Simulation summary

compound & space group & system & theory & ionization potential [eV] \\
\hline
orthorhombic Bi2O2S (bismuth oxysulfide) & Pnnm & (1 0 0) facet, 7.6 Å thick layer & r2SCAN & 5.09 \\
trigonal LaCu2InO4(11-20) surface & P-3m1 & 3.6 Å thick layer & r2SCAN+rVV10 & 4.43 \\
MgBe2P2 & P-3m1 & (10-11) surface, 14.0 Å film & SCAN & 4.31 \\
orthorhombic MgCd2SSe2(1 0 0) surface & Imm2 & 12.6 Å thick layer & PBEsol+D3(BJ) & 5.95 \\